Calculated properties

crystal & symmetry & case & method & interatomic distance of the most elongated Si-N neighbor pair at 10% applied biaxial strain [Å] & interatomic distance of the most elongated Si-N neighbor pair at 12% applied biaxial strain [Å] & interatomic distance of the most elongated Si-N neighbor pair at 12.8% applied biaxial strain [Å] & interatomic distance of the most elongated Si-N neighbor pair at 14% applied biaxial strain [Å] & interatomic distance of the most elongated Si-N neighbor pair at 16% applied biaxial strain [Å] \\
\hline
Si3N4 & P63/m & β-Si3N4-type structure, in biaxial tension in (0001), equal strains in the plane, free along its normal & r2SCAN & 1.910 & 1.972 & 2.015 & 2.079 & 2.333 \\